Computed values

crystal & space group & case & method & remark & result \\
\hline
W$_2$MoS$_3$Se$_3$ & - & nanosheet, +1.2% in-plane uniaxial strain perpendicular to the shortest lattice vector & PBEsol & - & computed minimum direct band gap 1.688 eV \\
titanium monosilicide & Cmmm & - & LDA & without LO-TO splitting & highest optical phonon frequency at Γ 370 cm-1 \\
LiHgP & F$\bar{4}$3m & +3% isotropic strain within the (111) plane & PBE+D3(BJ) & - & wavenumber of the lowest-lying optical phonon at the Brillouin zone centre (negative if imaginary) 141.2 cm-1 \\
VSnSSe$_3$ & P3m1 & - & PBE+D3(BJ) & - & formation energy -0.50 eV per atom \\